Calculated properties

## LiBiCl4 (C2/m)
PET-OMat-S (machine-learned potential) results
remark: doubtful: it includes the strain energy of another functional's geometry
formation energy: -1.41 eV per atom

## K3NaTe2O8 (P-3m1)
r²SCAN+rVV10 results
formation energy: -1.55 eV per atom

## CsNaK2Cl4 (cesium sodium potassium chloride) (Amm2, orthorhombic)
PBEsol results
formation energy: -1.82 eV per atom

## Pt2Ti2GeSi (R3m, rhombohedral)
AM05 results
remark: doubtful: it includes the strain energy of another functional's geometry
formation energy: -0.89 eV per atom

## Ga2In4Se5S (Cm, monoclinic)
PET-MAD-S 1.6+D3(BJ) (machine-learned potential) results
formation energy: -0.68 eV per atom

## NbBiCs4Br4Cl8 (C2/m, monoclinic)
r²SCAN results
formation energy: -1.77 eV per atom

## Bi2Sb2S3TeSe2 (Cm, monoclinic)
PBE+D3(BJ) results
formation energy: -0.30 eV per atom

## Ag2CuSn intermetallic (Pmn2_1, orthorhombic)
MACE-MPA-0 (machine-learned potential) results
formation energy: 0.04 eV per atom

## Sc2OSSe (P63mc)
SevenNet-0 (machine-learned potential) results
formation energy: -2.32 eV per atom

## Hf3SiO8 (R-3)
PBEsol results
remark: doubtful: it includes the strain energy of another functional's geometry
formation energy: -3.21 eV per atom

## Cu2Al3 intermetallic (C2/m, monoclinic)
PET-MAD-S 1.6 (machine-learned potential) results
formation energy: -0.13 eV per atom

## Hf4Ta2In5 (C2/c)
SevenNet-0 (machine-learned potential) results
formation energy: -0.05 eV per atom

## Sc3Ga2AlN6 (scandium gallium aluminum nitride) (Cm, monoclinic)
PBEsol results
formation energy: -1.29 eV per atom

## PtPdSTe (R3m, rhombohedral)
LDA results
remark: doubtful: it includes the strain energy of another functional's geometry
formation energy: -0.31 eV per atom

## Ti6BGa2 (P-62m, hexagonal)
r²SCAN results
formation energy: -0.50 eV per atom

## ZrFe6Ge6 (zirconium iron germanide) (P6/mmm, hexagonal)
LDA results
remark: doubtful: it includes the strain energy of another functional's geometry
formation energy: -0.38 eV per atom

## TiNbSi4 (titanium niobium silicide) (Amm2, orthorhombic)
PBEsol results
formation energy: -0.59 eV per atom

## W2Co5Mo intermetallic (Cmmm, orthorhombic)
MACE-MPA-0 (machine-learned potential) results
formation energy: 0.07 eV per atom

## Ga8Se5S3 (P3m1, trigonal)
r²SCAN+D3(BJ) results
remark: doubtful: it includes the strain energy of another functional's geometry
formation energy: -0.73 eV per atom

## WTaS2Se2 (Cm, monoclinic), free-standing 2D crystal, 1-layer slab
PET-OMAD-S (machine-learned potential) results
remark: doubtful: it includes the strain energy of another functional's geometry
formation energy: -0.86 eV per atom

## NaLiAl2O4 (sodium lithium aluminum oxide) (C2/m, monoclinic)
WC results
remark: doubtful: it includes the strain energy of another functional's geometry
formation energy: -2.66 eV per atom

## In4Te2SeS (Cm, monoclinic)
r²SCAN+D4 results
remark: doubtful: it includes the strain energy of another functional's geometry
formation energy: -0.55 eV per atom

## RuCoAl2 intermetallic (P4/mmm, tetragonal)
PBEsol results
formation energy: -0.60 eV per atom

## Ta2CSe (Imm2, orthorhombic)
PBEsol results
formation energy: -0.41 eV per atom

## HfGe2N4 (Fd-3m, cubic)
vdW-DF-C09 results
remark: doubtful: it includes the strain energy of another functional's geometry
formation energy: -0.75 eV per atom

## Mg6TeSe5 (P31m, trigonal)
PBEsol results
formation energy: -1.15 eV per atom

## SrBa3H6N2Se12 (P-6, hexagonal)
PET-OMat-S+D3(BJ) (machine-learned potential) results
formation energy: -0.51 eV per atom

## Ca2N (calcium nitride) (R-3m, rhombohedral)
PBE results
formation energy: -0.73 eV per atom

## In6Al2As5PSb2 (Imm2)
LDA results
formation energy: -0.23 eV per atom

## SiGe (R-3m, rhombohedral)
PBEsol results
formation energy: 0.02 eV per atom

## NaLiPNbS6 (R3)
PBE results
formation energy: -0.65 eV per atom

## Nb2WRuN3 (niobium tungsten ruthenium nitride) (Imm2, orthorhombic)
PBEsol results
formation energy: -0.59 eV per atom